We ran PBEsol ΔSCF on r2SCAN+rVV10 geometries on a surface Ti atom (bonded to 5 N, and to O of the adsorbate; 0.1 Å below the adsorbate-free surface's top heavy atom) beside intact adsorbed EtCOOH on bare, unpassivated (100) TiN (surface coverage 0.86 nm⁻²) (remark: its lab check passed, but had no case like this; its calibration, in a metal, may not carry over; at best metastable, as a reacted form is lower) and found that its core-level Ti 2p3/2 binding energy (from the Fermi level, calibrated to one measured line) is 454.91 eV.

We ran RPBE ΔSCF on r2SCAN+rVV10 geometries on a surface Ti atom (bonded to H and 8 Si, and to C and Pt of the adsorbate; level with the adsorbate-free surface's top heavy atom) beside reacted Pt(MeCp)Me3 (split into C3H9Pt (on Si and Ti) and C6H7 (on Ti)) on bare C54-phase TiSi2(001) (surface coverage 0.64 nm⁻²) (remark: its lab check passed, but had no case like this; the thin slab distorts; the surface is metastable, as it has a lower form; its calibration, in a metal, may not carry over; other products may be lower) and found that its core-level Ti 2p3/2 binding energy (from the Fermi level, calibrated to one measured line) is 453.95 eV.